DFT results

Sc4RhAu2Ga [R-3m], pressurized to 3 GPa by GGA-PBEsol → density of states within about 0.2 eV of the Fermi level 0.647 states/eV per atom
FePtPdCu [F-43m] by HSE → density of states within about 0.2 eV of the Fermi level 0.423 states/eV per atom, spin polarisation near the Fermi level -54.73 %, largest spin moment on one atom 3.731 μB
1T-NbTe2 [P-3m1] by OFR2 → calculated band gap 0.00 eV; vs lab value: NbTe2 (C2/m): band gap = 0 eV (a metal, no gap)
Sr4Al2C [I41/amd] by MS-PBEl (remark: doubtful: it includes the strain energy of another functional's geometry) → formation energy 0.20 eV per atom